First-principles data

r²SCAN gives Ti5Bi (P-62m) a Drude plasma energy ħΩ_p of 2.46 eV, an rms Fermi velocity ⟨v_F²⟩^(1/2) of 2.12 ×10⁵ m/s, a ρλ of 19.5 ×10⁻¹⁶ Ω m², a ħω_p,min of 2.08 eV, a largest principal plasma frequency of 3.09 eV and a resistivity × MFP along the best axis of 11.9 ×10⁻¹⁶ Ω m².
r²SCAN predicts that RbHgF4 (C2/c) has a hole effective mass along the b axis of 11 m_0 and a hole effective mass along the c axis of 11 m_0.
r²SCAN predicts that Mn4CrS8 (R-3m) has a mean atoms-in-molecules (AIM) charge on Mn of 1.34 e, a mean atoms-in-molecules (AIM) charge on Cr of 1.40 e and a mean atoms-in-molecules (AIM) charge on S of -0.85 e.
r2SCAN shifted to the HSE06 gap predicts that Y2MnS4 (Fd-3m) has a direct optical absorption coefficient α at λ = 589 nm of 0.00 per μm and an ideal PCE at 0.5 μm absorber thickness (direct transitions only) of 6.2 %.
r2SCAN+U+rVV10 predicts that Ti2I2BrCl (Pmn2_1) has a Ti-site μ_spin magnitude (incl. SOC) of 1.56 Bohr magnetons.
r²SCAN gives FePt9Al2 (P4/mmm) (remark: metallic, and in good metals electrons carry most of the heat) a bulk-to-shear modulus ratio of 2.58, a longitudinal sound velocity of 4.64 km/s, a transverse wave speed cT of 2.34 km/s, a Debye velocity of 2.63 km/s, a Debye characteristic temperature of 319 K and a lower limit of lattice thermal conductivity of 0.86 W/m-K.
r2SCAN+rVV10 gives CH3O3PPb (R-3) an ab-plane hole mass of 3.5 m_0 and a hole effective mass along the c axis of 1.2 m_0.
r²SCAN gives Ba2PdPtIn4 (Amm2) a Fermi-level DOS including spin-orbit effects of 0.41 per eV per atom.